Relaxed structures from a DFT study of the reaction H2(g) + Cl* → H* + HCl(g) (exchange with a surface group; the molecule's H atom bonds to the surface group's Cl atom, and the rest of the molecule stays on the surface) at a surface Ga atom on otherwise clean GaSb(110)

They can include metastable forms and reference structures, such as a clean host or a free molecule. Learned potentials proposed many of the starting structures, and made any amorphous part.

A slab (ClGa30H15Sb30), relaxed in r2SCAN+rVV10 with the first 24 atoms held:
76
Lattice="12.9505 0 0 0 12.2098 0 0 0 27.5" pbc="T T F"
H 2.158 3.586 6
H 6.475 3.586 6
H 10.792 3.586 6
H 2.158 9.691 6
H 6.475 9.691 6
H 10.792 9.691 6
H 0 0.906 6.122
H 4.317 0.906 6.122
H 8.634 0.906 6.122
H 0 7.011 6.122
H 4.317 7.011 6.122
H 8.634 7.011 6.122
Ga 0 0 7.404
Ga 4.317 0 7.404
Ga 8.634 0 7.404
Sb 2.158 4.579 7.404
Sb 6.475 4.579 7.404
Sb 10.792 4.579 7.404
Ga 0 6.105 7.404
Ga 4.317 6.105 7.404
Ga 8.634 6.105 7.404
Sb 2.158 10.684 7.404
Sb 6.475 10.684 7.404
Sb 10.792 10.684 7.404
Ga 2.16 2.958 9.497
Ga 6.473 2.973 9.519
Ga 10.793 2.968 9.517
Ga 2.166 9.08 9.523
Ga 6.473 9.077 9.518
Ga 10.788 9.076 9.516
Sb 0 1.439 9.58
Sb 4.32 1.438 9.581
Sb 8.632 1.451 9.569
Sb 4.318 7.548 9.579
Sb 0.003 7.559 9.569
Sb 8.632 7.55 9.577
Sb 2.167 4.486 11.662
Sb 6.475 4.476 11.708
Sb 10.79 4.483 11.704
Ga 4.33 6.017 11.714
Ga 8.628 6.013 11.71
Ga 12.948 6.007 11.688
Sb 2.163 10.567 11.729
Sb 6.487 10.579 11.71
Sb 10.779 10.586 11.701
Ga 0 12.1 11.709
Ga 4.323 12.102 11.713
Ga 8.631 12.131 11.7
Sb 8.626 1.479 13.844
Ga 2.174 2.929 13.805
Sb 12.938 7.6 13.812
Sb 4.353 1.445 13.863
Sb 12.94 1.455 13.852
Ga 10.79 3.007 13.924
Sb 4.335 7.525 13.866
Sb 8.618 7.551 13.869
Ga 6.457 9.106 13.939
Ga 10.762 9.116 13.925
Ga 6.48 3.044 13.958
Ga 2.2 9.089 13.965
Ga 12.76 5.656 15.523
Ga 4.323 11.644 15.549
Ga 0.015 11.656 15.525
Ga 8.627 11.678 15.513
Ga 8.603 5.558 15.574
Sb 2.204 4.607 15.867
Ga 4.559 5.99 16.002
Sb 6.487 4.232 16.329
Sb 10.752 4.238 16.318
Sb 2.157 10.364 16.31
Sb 6.493 10.368 16.295
Sb 10.789 10.39 16.27
H 2.011 3.524 17.169
Cl 4.352 7.28 17.772
H 8.975 6.674 21.553
H 8.923 5.948 21.696

A slab (ClGa30H15Sb30), relaxed in r2SCAN+rVV10 with the first 24 atoms held:
76
Lattice="12.9505 0 0 0 12.2098 0 0 0 27.5" pbc="T T F"
H 2.158 3.586 6
H 6.475 3.586 6
H 10.792 3.586 6
H 2.158 9.691 6
H 6.475 9.691 6
H 10.792 9.691 6
H 0 0.906 6.122
H 4.317 0.906 6.122
H 8.634 0.906 6.122
H 0 7.011 6.122
H 4.317 7.011 6.122
H 8.634 7.011 6.122
Ga 0 0 7.404
Ga 4.317 0 7.404
Ga 8.634 0 7.404
Sb 2.158 4.579 7.404
Sb 6.475 4.579 7.404
Sb 10.792 4.579 7.404
Ga 0 6.105 7.404
Ga 4.317 6.105 7.404
Ga 8.634 6.105 7.404
Sb 2.158 10.684 7.404
Sb 6.475 10.684 7.404
Sb 10.792 10.684 7.404
Ga 2.159 2.96 9.499
Ga 6.472 2.973 9.519
Ga 10.793 2.97 9.52
Ga 2.164 9.081 9.523
Ga 6.476 9.079 9.52
Ga 10.787 9.077 9.517
Sb -0.001 1.439 9.581
Sb 4.318 1.439 9.581
Sb 8.632 1.451 9.57
Sb 0.001 7.56 9.57
Sb 4.319 7.551 9.578
Sb 8.632 7.55 9.577
Sb 2.166 4.489 11.662
Sb 6.474 4.477 11.705
Sb 10.787 4.486 11.707
Ga 4.329 6.019 11.711
Ga 8.625 6.017 11.712
Ga 12.947 6.008 11.689
Sb 2.16 10.568 11.728
Sb 6.486 10.582 11.711
Sb 10.778 10.587 11.702
Ga -0.001 12.103 11.712
Ga 4.32 12.103 11.711
Ga 8.631 12.133 11.703
Sb 8.626 1.483 13.845
Ga 2.173 2.934 13.806
Sb 12.938 7.599 13.815
Sb 4.35 1.446 13.86
Sb 12.938 1.458 13.855
Ga 10.791 3.015 13.93
Sb 4.338 7.525 13.863
Sb 8.616 7.55 13.869
Ga 6.458 9.109 13.939
Ga 10.761 9.116 13.925
Ga 6.477 3.044 13.951
Ga 2.202 9.088 13.964
Ga 12.756 5.66 15.532
Ga 4.32 11.647 15.545
Ga 0.015 11.654 15.524
Ga 8.624 11.684 15.514
Ga 8.596 5.572 15.594
Sb 2.204 4.615 15.87
Ga 4.561 5.982 15.994
Sb 6.482 4.218 16.323
Sb 10.749 4.24 16.327
Sb 2.158 10.364 16.31
Sb 6.49 10.376 16.295
Sb 10.786 10.392 16.269
H 2.027 3.532 17.175
H 8.787 7.404 17.724
H 8.082 7.175 17.823
Cl 4.409 7.281 17.766

A slab (ClGa30H15Sb30), relaxed in r2SCAN+rVV10 with the first 24 atoms held:
76
Lattice="12.9505 0 0 0 12.2098 0 0 0 27.5" pbc="T T F"
H 2.158 3.586 6
H 6.475 3.586 6
H 10.792 3.586 6
H 2.158 9.691 6
H 6.475 9.691 6
H 10.792 9.691 6
H 0 0.906 6.122
H 4.317 0.906 6.122
H 8.634 0.906 6.122
H 0 7.011 6.122
H 4.317 7.011 6.122
H 8.634 7.011 6.122
Ga 0 0 7.404
Ga 4.317 0 7.404
Ga 8.634 0 7.404
Sb 2.158 4.579 7.404
Sb 6.475 4.579 7.404
Sb 10.792 4.579 7.404
Ga 0 6.105 7.404
Ga 4.317 6.105 7.404
Ga 8.634 6.105 7.404
Sb 2.158 10.684 7.404
Sb 6.475 10.684 7.404
Sb 10.792 10.684 7.404
Ga 2.158 2.959 9.498
Ga 6.472 2.972 9.519
Ga 10.793 2.97 9.519
Ga 2.165 9.081 9.524
Ga 6.475 9.079 9.52
Ga 10.787 9.078 9.517
Sb 4.318 1.438 9.581
Sb 12.949 1.439 9.58
Sb 8.631 1.45 9.571
Sb 0.001 7.56 9.57
Sb 4.319 7.551 9.577
Sb 8.632 7.551 9.577
Sb 2.166 4.489 11.659
Sb 6.474 4.477 11.707
Sb 10.787 4.486 11.705
Ga 4.329 6.018 11.709
Ga 8.625 6.017 11.713
Ga 12.947 6.009 11.689
Sb 2.161 10.568 11.73
Sb 6.484 10.58 11.712
Sb 10.778 10.587 11.702
Ga -0.001 12.102 11.71
Ga 4.322 12.105 11.714
Ga 8.63 12.131 11.704
Sb 8.624 1.48 13.847
Ga 2.174 2.936 13.803
Sb 12.938 7.598 13.816
Sb 4.351 1.447 13.865
Sb 12.94 1.459 13.852
Ga 10.789 3.009 13.923
Sb 4.335 7.522 13.862
Sb 8.618 7.552 13.872
Ga 6.456 9.105 13.938
Ga 10.764 9.117 13.926
Ga 6.479 3.046 13.956
Ga 2.201 9.088 13.965
Ga 12.753 5.654 15.527
Ga 4.324 11.645 15.548
Ga 0.015 11.658 15.523
Ga 8.627 11.679 15.515
Ga 8.597 5.559 15.577
Sb 2.198 4.607 15.873
Ga 4.552 5.985 15.998
Sb 6.483 4.229 16.333
Sb 10.745 4.235 16.321
Sb 2.157 10.367 16.31
Sb 6.493 10.369 16.295
Sb 10.79 10.391 16.271
H 2.009 3.514 17.165
Cl 4.364 7.305 17.751
H 4.04 4.754 19.301
H 3.899 4.053 19.507

A slab (Ga30H14Sb30), relaxed in r2SCAN+rVV10 with the first 24 atoms held:
74
Lattice="12.9505 0 0 0 12.2098 0 0 0 27.5" pbc="T T F"
H 2.158 3.586 6
H 6.475 3.586 6
H 10.792 3.586 6
H 2.158 9.691 6
H 6.475 9.691 6
H 10.792 9.691 6
H 0 0.906 6.122
H 4.317 0.906 6.122
H 8.634 0.906 6.122
H 0 7.011 6.122
H 4.317 7.011 6.122
H 8.634 7.011 6.122
Ga 0 0 7.404
Ga 4.317 0 7.404
Ga 8.634 0 7.404
Sb 2.158 4.579 7.404
Sb 6.475 4.579 7.404
Sb 10.792 4.579 7.404
Ga 0 6.105 7.404
Ga 4.317 6.105 7.404
Ga 8.634 6.105 7.404
Sb 2.158 10.684 7.404
Sb 6.475 10.684 7.404
Sb 10.792 10.684 7.404
Ga 2.158 2.961 9.499
Ga 6.473 2.974 9.518
Ga 10.792 2.97 9.519
Ga 2.166 9.079 9.521
Ga 6.473 9.076 9.517
Ga 10.788 9.078 9.518
Sb 4.318 1.441 9.579
Sb 12.949 1.44 9.58
Sb 8.631 1.45 9.571
Sb 4.318 7.547 9.583
Sb 0.001 7.558 9.571
Sb 8.633 7.551 9.577
Sb 2.165 4.489 11.662
Sb 6.475 4.477 11.704
Sb 10.787 4.48 11.709
Ga 4.33 6.018 11.723
Ga 8.628 6.015 11.712
Ga 12.945 6.006 11.69
Sb 2.162 10.572 11.721
Sb 6.483 10.58 11.705
Sb 10.779 10.591 11.702
Ga 0.001 12.105 11.711
Ga 4.323 12.108 11.71
Ga 8.628 12.132 11.706
Ga 2.176 2.941 13.81
Sb 12.941 7.6 13.813
Sb 4.355 1.456 13.857
Sb 8.615 1.477 13.855
Sb 12.945 1.456 13.859
Ga 10.787 3 13.928
Sb 4.335 7.498 13.889
Sb 8.618 7.552 13.87
Ga 2.214 9.079 13.941
Ga 6.445 9.093 13.919
Ga 10.764 9.113 13.918
Ga 6.478 3.062 13.962
Ga 12.764 5.651 15.52
Ga 0.01 11.649 15.524
Ga 4.323 11.655 15.534
Ga 8.629 11.67 15.519
Ga 8.591 5.56 15.578
Sb 2.218 4.624 15.869
Ga 4.529 6.062 16.104
Sb 10.746 4.241 16.316
Sb 6.452 4.266 16.319
Sb 2.165 10.364 16.287
Sb 6.482 10.364 16.276
Sb 10.79 10.377 16.272
H 2.004 3.534 17.164
H 4.321 6.971 17.35

A slab (ClGa30H15Sb30), relaxed in r2SCAN+rVV10 with the first 24 atoms held:
76
Lattice="12.9505 0 0 0 12.2098 0 0 0 30" pbc="T T F"
H 2.158 3.586 6
H 6.475 3.586 6
H 10.792 3.586 6
H 2.158 9.691 6
H 6.475 9.691 6
H 10.792 9.691 6
H 0 0.906 6.122
H 4.317 0.906 6.122
H 8.634 0.906 6.122
H 0 7.011 6.122
H 4.317 7.011 6.122
H 8.634 7.011 6.122
Ga 0 0 7.404
Ga 4.317 0 7.404
Ga 8.634 0 7.404
Sb 2.158 4.579 7.404
Sb 6.475 4.579 7.404
Sb 10.792 4.579 7.404
Ga 0 6.105 7.404
Ga 4.317 6.105 7.404
Ga 8.634 6.105 7.404
Sb 2.158 10.684 7.404
Sb 6.475 10.684 7.404
Sb 10.792 10.684 7.404
Ga 2.159 2.959 9.498
Ga 6.472 2.973 9.52
Ga 10.793 2.97 9.519
Ga 2.165 9.081 9.524
Ga 6.475 9.079 9.519
Ga 10.787 9.078 9.517
Sb 4.318 1.439 9.581
Sb 12.949 1.439 9.58
Sb 8.631 1.451 9.57
Sb 0.002 7.559 9.57
Sb 4.318 7.551 9.578
Sb 8.632 7.551 9.577
Sb 2.166 4.488 11.661
Sb 6.474 4.477 11.708
Sb 10.788 4.485 11.706
Ga 4.329 6.018 11.711
Ga 8.626 6.015 11.712
Ga 12.947 6.008 11.689
Sb 2.161 10.569 11.729
Sb 6.485 10.581 11.71
Sb 10.778 10.587 11.702
Ga 4.322 12.105 11.714
Ga 8.63 12.132 11.703
Ga 12.949 12.102 11.71
Sb 8.623 1.479 13.848
Ga 2.172 2.932 13.804
Sb 12.937 7.6 13.815
Sb 4.351 1.447 13.866
Sb 12.938 1.457 13.853
Ga 10.788 3.009 13.925
Sb 4.335 7.525 13.862
Sb 8.617 7.552 13.871
Ga 6.456 9.108 13.937
Ga 10.762 9.117 13.926
Ga 6.479 3.046 13.958
Ga 2.2 9.09 13.965
Ga 12.755 5.657 15.527
Ga 4.323 11.644 15.549
Ga 0.015 11.656 15.524
Ga 8.626 11.678 15.517
Ga 8.599 5.56 15.577
Sb 2.2 4.61 15.867
Ga 4.555 5.989 15.999
Sb 6.484 4.232 16.332
Sb 10.747 4.237 16.32
Sb 2.157 10.365 16.311
Sb 6.492 10.368 16.296
Sb 10.789 10.39 16.272
H 2.015 3.526 17.17
Cl 4.351 7.283 17.765
H 7.037 10.26 22.403
H 6.373 10.569 22.516

A slab (ClGa30H15Sb30), relaxed in r2SCAN+rVV10 with the first 24 atoms held:
76
Lattice="12.9505 0 0 0 12.2098 0 0 0 30" pbc="T T F"
H 2.158 3.586 6
H 6.475 3.586 6
H 10.792 3.586 6
H 2.158 9.691 6
H 6.475 9.691 6
H 10.792 9.691 6
H 0 0.906 6.122
H 4.317 0.906 6.122
H 8.634 0.906 6.122
H 0 7.011 6.122
H 4.317 7.011 6.122
H 8.634 7.011 6.122
Ga 0 0 7.404
Ga 4.317 0 7.404
Ga 8.634 0 7.404
Sb 2.158 4.579 7.404
Sb 6.475 4.579 7.404
Sb 10.792 4.579 7.404
Ga 0 6.105 7.404
Ga 4.317 6.105 7.404
Ga 8.634 6.105 7.404
Sb 2.158 10.684 7.404
Sb 6.475 10.684 7.404
Sb 10.792 10.684 7.404
Ga 2.162 2.955 9.492
Ga 6.47 2.97 9.519
Ga 10.793 2.967 9.518
Ga 2.157 9.083 9.526
Ga 6.483 9.083 9.523
Ga 10.786 9.083 9.522
Sb 0 1.438 9.585
Sb 4.319 1.435 9.579
Sb 8.631 1.45 9.576
Sb 8.634 7.549 9.576
Sb 4.319 7.56 9.571
Sb 12.947 7.559 9.569
Sb 2.16 4.485 11.657
Sb 6.477 4.47 11.716
Sb 10.784 4.472 11.712
Ga 4.329 6.009 11.692
Ga 8.627 6.013 11.71
Ga 12.94 6 11.682
Sb 2.166 10.573 11.725
Sb 6.484 10.587 11.709
Sb 10.779 10.597 11.706
Ga 0.003 12.106 11.722
Ga 4.324 12.113 11.713
Ga 8.626 12.139 11.719
Ga 2.199 2.884 13.765
Sb 4.339 7.61 13.814
Sb 8.616 7.578 13.846
Sb 12.948 7.612 13.79
Sb 4.337 1.367 13.884
Sb 12.943 1.432 13.889
Sb 8.619 1.455 13.894
Ga 6.433 2.977 13.932
Ga 10.791 2.986 13.929
Ga 10.769 9.127 13.927
Ga 2.168 9.154 14.002
Ga 6.489 9.179 13.978
Ga 8.617 5.585 15.531
Ga 4.567 5.686 15.545
Ga 12.723 5.695 15.513
Ga 0.024 11.626 15.584
Ga 8.597 11.645 15.584
Sb 2.164 4.585 15.847
Ga 4.296 11.967 15.995
Sb 6.53 4.208 16.344
Sb 10.746 4.245 16.32
Sb 2.182 10.372 16.334
Sb 6.433 10.393 16.323
Sb 10.782 10.363 16.286
H 2.136 3.514 17.162
Cl 4.239 1.253 17.655
H 4.017 4.055 19.226
H 3.872 4.742 19.471

A slab (ClGa30H15Sb30), relaxed in r2SCAN+rVV10 with the first 24 atoms held:
76
Lattice="12.9505 0 0 0 12.2098 0 0 0 30" pbc="T T F"
H 2.158 3.586 6
H 6.475 3.586 6
H 10.792 3.586 6
H 2.158 9.691 6
H 6.475 9.691 6
H 10.792 9.691 6
H 0 0.906 6.122
H 4.317 0.906 6.122
H 8.634 0.906 6.122
H 0 7.011 6.122
H 4.317 7.011 6.122
H 8.634 7.011 6.122
Ga 0 0 7.404
Ga 4.317 0 7.404
Ga 8.634 0 7.404
Sb 2.158 4.579 7.404
Sb 6.475 4.579 7.404
Sb 10.792 4.579 7.404
Ga 0 6.105 7.404
Ga 4.317 6.105 7.404
Ga 8.634 6.105 7.404
Sb 2.158 10.684 7.404
Sb 6.475 10.684 7.404
Sb 10.792 10.684 7.404
Ga 2.16 2.958 9.497
Ga 6.473 2.973 9.519
Ga 10.793 2.968 9.517
Ga 2.166 9.08 9.523
Ga 6.473 9.077 9.518
Ga 10.788 9.076 9.516
Sb 0 1.439 9.58
Sb 4.32 1.438 9.581
Sb 8.632 1.451 9.569
Sb 4.318 7.548 9.579
Sb 0.003 7.559 9.569
Sb 8.632 7.551 9.577
Sb 2.167 4.486 11.662
Sb 6.475 4.476 11.708
Sb 10.79 4.483 11.703
Ga 4.329 6.017 11.714
Ga 8.628 6.013 11.71
Ga 12.948 6.007 11.688
Sb 2.163 10.567 11.729
Sb 6.487 10.579 11.71
Sb 10.779 10.586 11.7
Ga 0 12.1 11.709
Ga 4.323 12.102 11.713
Ga 8.631 12.131 11.7
Sb 8.626 1.479 13.844
Ga 2.174 2.929 13.805
Sb 12.938 7.6 13.812
Sb 4.353 1.445 13.863
Sb 12.94 1.455 13.852
Ga 10.79 3.007 13.924
Sb 4.335 7.525 13.866
Sb 8.618 7.551 13.869
Ga 6.457 9.106 13.939
Ga 10.762 9.116 13.925
Ga 6.48 3.044 13.958
Ga 2.2 9.089 13.965
Ga 12.76 5.656 15.523
Ga 4.323 11.644 15.549
Ga 0.015 11.656 15.525
Ga 8.627 11.678 15.513
Ga 8.603 5.558 15.574
Sb 2.204 4.606 15.867
Ga 4.559 5.99 16.002
Sb 6.487 4.232 16.329
Sb 10.752 4.238 16.318
Sb 2.157 10.364 16.31
Sb 6.493 10.368 16.295
Sb 10.789 10.39 16.27
H 2.011 3.524 17.169
Cl 4.352 7.28 17.772
H 8.976 6.678 21.552
H 8.924 5.952 21.695

A slab (ClGa30H15Sb30), relaxed in r2SCAN+rVV10 with the first 24 atoms held:
76
Lattice="12.9505 0 0 0 12.2098 0 0 0 30" pbc="T T F"
H 2.158 3.586 6
H 6.475 3.586 6
H 10.792 3.586 6
H 2.158 9.691 6
H 6.475 9.691 6
H 10.792 9.691 6
H 0 0.906 6.122
H 4.317 0.906 6.122
H 8.634 0.906 6.122
H 0 7.011 6.122
H 4.317 7.011 6.122
H 8.634 7.011 6.122
Ga 0 0 7.404
Ga 4.317 0 7.404
Ga 8.634 0 7.404
Sb 2.158 4.579 7.404
Sb 6.475 4.579 7.404
Sb 10.792 4.579 7.404
Ga 0 6.105 7.404
Ga 4.317 6.105 7.404
Ga 8.634 6.105 7.404
Sb 2.158 10.684 7.404
Sb 6.475 10.684 7.404
Sb 10.792 10.684 7.404
Ga 2.159 2.96 9.499
Ga 6.472 2.973 9.519
Ga 10.793 2.97 9.52
Ga 2.164 9.081 9.523
Ga 6.476 9.079 9.52
Ga 10.787 9.077 9.517
Sb -0.001 1.439 9.581
Sb 4.318 1.439 9.581
Sb 8.632 1.451 9.57
Sb 0.002 7.56 9.57
Sb 4.319 7.551 9.578
Sb 8.632 7.55 9.577
Sb 2.166 4.489 11.662
Sb 6.474 4.477 11.705
Sb 10.787 4.486 11.707
Ga 4.329 6.019 11.711
Ga 8.625 6.017 11.712
Ga 12.947 6.008 11.689
Sb 2.16 10.568 11.728
Sb 6.486 10.582 11.711
Sb 10.778 10.587 11.702
Ga -0.001 12.103 11.712
Ga 4.32 12.103 11.711
Ga 8.631 12.133 11.703
Sb 8.626 1.483 13.845
Ga 2.173 2.934 13.806
Sb 12.938 7.599 13.815
Sb 4.35 1.446 13.86
Sb 12.938 1.458 13.855
Ga 10.791 3.015 13.93
Sb 4.338 7.525 13.863
Sb 8.616 7.55 13.869
Ga 6.458 9.109 13.939
Ga 10.761 9.116 13.925
Ga 6.477 3.044 13.952
Ga 2.202 9.088 13.964
Ga 12.756 5.66 15.532
Ga 4.32 11.648 15.545
Ga 0.015 11.654 15.524
Ga 8.624 11.684 15.514
Ga 8.596 5.572 15.594
Sb 2.204 4.615 15.87
Ga 4.562 5.983 15.994
Sb 6.482 4.218 16.323
Sb 10.749 4.24 16.327
Sb 2.158 10.364 16.31
Sb 6.49 10.376 16.295
Sb 10.786 10.392 16.269
H 2.027 3.532 17.175
H 8.79 7.405 17.723
H 8.085 7.176 17.823
Cl 4.408 7.281 17.766

A slab (ClGa30H15Sb30), relaxed in r2SCAN+rVV10 with the first 24 atoms held:
76
Lattice="12.9505 0 0 0 12.2098 0 0 0 30" pbc="T T F"
H 2.158 3.586 6
H 6.475 3.586 6
H 10.792 3.586 6
H 2.158 9.691 6
H 6.475 9.691 6
H 10.792 9.691 6
H 0 0.906 6.122
H 4.317 0.906 6.122
H 8.634 0.906 6.122
H 0 7.011 6.122
H 4.317 7.011 6.122
H 8.634 7.011 6.122
Ga 0 0 7.404
Ga 4.317 0 7.404
Ga 8.634 0 7.404
Sb 2.158 4.579 7.404
Sb 6.475 4.579 7.404
Sb 10.792 4.579 7.404
Ga 0 6.105 7.404
Ga 4.317 6.105 7.404
Ga 8.634 6.105 7.404
Sb 2.158 10.684 7.404
Sb 6.475 10.684 7.404
Sb 10.792 10.684 7.404
Ga 2.158 2.959 9.498
Ga 6.472 2.973 9.519
Ga 10.792 2.97 9.52
Ga 2.165 9.081 9.524
Ga 6.475 9.079 9.52
Ga 10.787 9.078 9.517
Sb 4.318 1.439 9.581
Sb 12.949 1.439 9.58
Sb 8.631 1.451 9.571
Sb 0.001 7.56 9.569
Sb 4.318 7.551 9.577
Sb 8.632 7.551 9.577
Sb 2.166 4.489 11.659
Sb 6.473 4.477 11.707
Sb 10.787 4.486 11.705
Ga 4.329 6.019 11.71
Ga 8.625 6.017 11.712
Ga 12.947 6.009 11.689
Sb 2.161 10.568 11.73
Sb 6.484 10.58 11.712
Sb 10.777 10.587 11.702
Ga -0.001 12.102 11.71
Ga 4.322 12.106 11.715
Ga 8.629 12.131 11.704
Sb 8.623 1.48 13.847
Ga 2.172 2.935 13.803
Sb 12.938 7.599 13.815
Sb 4.351 1.449 13.865
Sb 12.939 1.458 13.851
Ga 10.788 3.009 13.923
Sb 4.334 7.521 13.865
Sb 8.618 7.552 13.872
Ga 6.455 9.105 13.938
Ga 10.763 9.118 13.925
Ga 6.479 3.048 13.957
Ga 2.201 9.089 13.966
Ga 12.752 5.656 15.526
Ga 4.322 11.647 15.549
Ga 0.014 11.658 15.523
Ga 8.626 11.68 15.515
Ga 8.597 5.559 15.576
Sb 2.196 4.607 15.871
Ga 4.552 5.983 16.001
Sb 6.484 4.228 16.334
Sb 10.745 4.236 16.32
Sb 2.156 10.368 16.31
Sb 6.491 10.37 16.294
Sb 10.789 10.391 16.271
H 2.003 3.515 17.163
Cl 4.356 7.298 17.757
H 4.07 4.684 19.329
H 4.071 3.952 19.462

A slab (Ga30H14Sb30), relaxed in r2SCAN+rVV10 with the first 24 atoms held:
74
Lattice="12.9505 0 0 0 12.2098 0 0 0 30" pbc="T T F"
H 2.158 3.586 6
H 6.475 3.586 6
H 10.792 3.586 6
H 2.158 9.691 6
H 6.475 9.691 6
H 10.792 9.691 6
H 0 0.906 6.122
H 4.317 0.906 6.122
H 8.634 0.906 6.122
H 0 7.011 6.122
H 4.317 7.011 6.122
H 8.634 7.011 6.122
Ga 0 0 7.404
Ga 4.317 0 7.404
Ga 8.634 0 7.404
Sb 2.158 4.579 7.404
Sb 6.475 4.579 7.404
Sb 10.792 4.579 7.404
Ga 0 6.105 7.404
Ga 4.317 6.105 7.404
Ga 8.634 6.105 7.404
Sb 2.158 10.684 7.404
Sb 6.475 10.684 7.404
Sb 10.792 10.684 7.404
Ga 2.159 2.96 9.498
Ga 6.475 2.97 9.519
Ga 10.794 2.973 9.518
Ga 2.151 9.079 9.521
Ga 6.479 9.079 9.518
Ga 10.793 9.076 9.516
Sb 4.318 1.44 9.58
Sb 12.949 1.441 9.579
Sb 8.636 1.45 9.571
Sb 12.949 7.547 9.582
Sb 4.316 7.558 9.571
Sb 8.634 7.551 9.577
Sb 2.151 4.489 11.661
Sb 6.481 4.48 11.708
Sb 10.793 4.477 11.704
Ga 4.322 6.006 11.691
Ga 8.641 6.014 11.712
Ga 12.938 6.019 11.721
Sb 2.155 10.571 11.722
Sb 6.489 10.591 11.702
Sb 10.785 10.579 11.706
Ga 4.316 12.104 11.711
Ga 8.641 12.132 11.705
Ga 12.945 12.107 11.709
Ga 2.14 2.942 13.81
Sb 4.325 7.599 13.814
Sb 4.321 1.456 13.858
Sb 8.652 1.476 13.854
Sb 12.912 1.456 13.857
Ga 6.48 2.999 13.927
Sb 12.931 7.497 13.889
Sb 8.649 7.551 13.87
Ga 2.101 9.078 13.943
Ga 6.502 9.113 13.919
Ga 10.82 9.092 13.921
Ga 10.788 3.061 13.962
Ga 4.504 5.65 15.521
Ga 4.307 11.648 15.522
Ga 8.639 11.67 15.518
Ga 12.945 11.655 15.533
Ga 8.678 5.558 15.576
Sb 2.099 4.622 15.87
Ga 12.739 6.06 16.103
Sb 6.522 4.239 16.314
Sb 10.816 4.264 16.32
Sb 2.152 10.364 16.289
Sb 6.478 10.378 16.271
Sb 10.786 10.365 16.276
H 2.31 3.529 17.163
H 12.946 6.969 17.35

A slab (Ga30H14Sb30), relaxed in r2SCAN+rVV10 with the first 24 atoms held:
74
Lattice="12.9505 0 0 0 12.2098 0 0 0 30" pbc="T T F"
H 2.158 3.586 6
H 6.475 3.586 6
H 10.792 3.586 6
H 2.158 9.691 6
H 6.475 9.691 6
H 10.792 9.691 6
H 0 0.906 6.122
H 4.317 0.906 6.122
H 8.634 0.906 6.122
H 0 7.011 6.122
H 4.317 7.011 6.122
H 8.634 7.011 6.122
Ga 0 0 7.404
Ga 4.317 0 7.404
Ga 8.634 0 7.404
Sb 2.158 4.579 7.404
Sb 6.475 4.579 7.404
Sb 10.792 4.579 7.404
Ga 0 6.105 7.404
Ga 4.317 6.105 7.404
Ga 8.634 6.105 7.404
Sb 2.158 10.684 7.404
Sb 6.475 10.684 7.404
Sb 10.792 10.684 7.404
Ga 2.16 2.955 9.493
Ga 6.472 2.973 9.518
Ga 10.797 2.969 9.516
Ga 2.161 9.077 9.52
Ga 6.486 9.079 9.517
Ga 10.779 9.078 9.516
Sb 0.001 1.435 9.582
Sb 4.32 1.436 9.582
Sb 8.634 1.456 9.567
Sb 8.633 7.541 9.582
Sb 4.322 7.558 9.573
Sb 12.947 7.561 9.571
Sb 2.158 4.492 11.654
Sb 6.488 4.477 11.706
Sb 10.78 4.474 11.704
Ga 4.334 6.004 11.693
Ga 8.636 6.024 11.728
Ga 12.931 6.003 11.687
Sb 2.16 10.569 11.724
Sb 6.498 10.585 11.706
Sb 10.772 10.583 11.707
Ga 4.327 12.099 11.714
Ga 8.636 12.148 11.707
Ga 12.942 12.097 11.713
Ga 2.158 2.899 13.768
Sb 4.359 7.589 13.822
Sb 12.907 7.588 13.819
Sb 4.36 1.457 13.855
Sb 8.635 1.494 13.863
Sb 12.907 1.454 13.855
Sb 8.633 7.448 13.923
Ga 6.563 9.091 13.918
Ga 10.703 9.088 13.918
Ga 6.485 3.064 13.97
Ga 10.783 3.06 13.967
Ga 2.156 9.084 13.954
Ga 4.332 11.65 15.518
Ga 8.634 11.68 15.526
Ga 12.942 11.65 15.522
Ga 4.605 5.663 15.557
Ga 12.673 5.663 15.554
Sb 2.162 4.609 15.83
Ga 8.636 5.943 16.114
Sb 10.696 4.238 16.349
Sb 2.162 10.377 16.284
Sb 6.487 10.36 16.273
Sb 10.782 10.367 16.27
Sb 6.574 4.236 16.354
H 2.149 3.511 17.131
H 8.633 6.926 17.328
